According to B3LYP-D4/C-PCM, the aqueous cleavage of the B-N bond of B(OH)2-NHBH2 (a cluster model of boron nitride) by OH⁻ (associative pathway, 3 additional explicit waters, etchant concentration 1 mol/L) (remark: this method missed its lab check) has a G(top) − G(bottom) at 25 °C for the two points that set the ωB97M-V barrier of 73.9 kJ/mol.

According to HISS, near-interface oxygen vacancy in a-ZrO2/a-Al2O3 (at a depth of 0.5 Å in amorphous Al2O3 from interface 2, with 2 Al and 1 Zr nearest neighbors, EF = E_VBM of a-ZrO2, relative to molecular O2) (remark: one site in one model; a nearby site is lower; a lower state of another sort isn't counted; a lower structure may be missing; not checked against measurements) has a formation energy, charge state +2 of -1.27 eV.

At the r2SCAN + defect scattering theory level, a P-on-Si substitution in Ni2Si (Pnma) (remark: not checked against measurements) shows a direction-averaged residual resistivity per atomic percent in the dilute limit of 3.95 μΩ cm per at.%, an a-axis residual resistivity per atomic percent in the dilute limit of 3.75 μΩ cm per at.%, a b-axis residual resistivity per atomic percent in the dilute limit of 3.54 μΩ cm per at.% and a c-axis residual resistivity per atomic percent in the dilute limit of 4.57 μΩ cm per at.%.

At the HSE level, an Os-on-Hf substitution in monoclinic HfO2 (total spin moment of 2 μB in the 0 charge state and 1 μB in the -1 charge state) (remark: such values missed their lab check) shows a PL FWHM (0 K, electron capture, initial charge 0) of 0.52 eV.

At the r2SCAN ΔSCF on HSE06 geometries level, a Si atom (bonded to 3 O at 1.65 to 1.74 Å and 1 Ti at 2.61 Å; bonded to the added Ti; 1.3 Å into the amorphous SiO2 from the interface) at Ti on Hf's site (charge -4; spin moment 2 μB; at the interface) in a stack of all-amorphous HfO2-on-SiO2 stack (remark: atoms' shifts narrowly missed their lab check; one small model of the interface; the mean of any spin-split line; includes a wider rearrangement of the stack; atoms move off their sites; the frozen core made Si's shifts 12% too large in test molecules) shows a defect-induced shift in the Si 2p binding energy of the same atom of -2.50 eV.

According to RPBE ΔSCF on r2SCAN+rVV10 geometries, a surface Ta atom (bonded to 5 N, and to Cl of the adsorbate; 0.5 Å below the adsorbate-free surface's top heavy atom) beside reacted SiMe3Cl (split into C3H9Si (on Ta) and Cl (on Ta)) on structurally distorted (100)-oriented cubic TaN with a bare surface (surface coverage 0.65 nm⁻²) (remark: its lab check passed, but had no case like this; the thin slab distorts; the surface is metastable, as it has a lower form; the slab is probably too thin, so it may be 0.4 eV off; its calibration, in a metal, may not carry over; other products may be lower) has a BE(Ta 4f7/2) relative to the Fermi edge with single-line experimental calibration of 23.89 eV.

At the transition-state theory on r2SCAN-D4//PBE0-D3(BJ) level, the gas-phase reaction InH2(NEt2) → InH + HNEt2 (remark: not checked against measurements) shows a log10 k∞ (s⁻¹) at 200 °C of -5.7, a log10 k∞ (s⁻¹) at 300 °C of -2.4 and a log10 k∞ (s⁻¹) at 400 °C of -0.1.

At the r2SCAN with HSE06 band edges + a polaron self-interaction correction level, an Y-on-Si substitution in sinoite (Si2ON2) (remark: such peaks were too low in GaN; this method missed its lab check on levels) shows a peak photon energy emitted if electron capture by the 0 charge state is radiative of 3.72 eV.